Computed values

r2SCAN+rVV10 gives the band of the bend of OH bonded to Si (mixed with the motion of the slab's own bonds; Si-O stretch of OH bonded to Si; 2 modes per cell) at the reacting site before the step O-H* + Ru(EtCp)(dmpd) → O-Ru(EtCp)* + Hdmpd (dmpd = 2,4-dimethylpentadienyl) on OH-terminated α-cristobalite SiO2(101) with 4.9 single Si-OH groups per nm² (1.6 nm² cell) (remark: not checked against measurements) an infrared band strength per cell for out-of-plane polarisation of 2.3 km/mol. r2SCAN+rVV10 gives the band of the symmetric C-H stretch of CH3 bonded to Si (one mode per cell) at the reacting site after the step SiH3CH3(g) → SiH2CH3* + H* (at the two atoms of one dimer (bare Si and bare Si)) on clean Si(001)-2×1 (2.4 nm² cell) (remark: not checked against measurements; this method's intensities are noisy on Si and Ge, and weak ones by twofold or more; the product may have lower forms) an infrared band strength per cell for out-of-plane polarisation of 2.0 km/mol.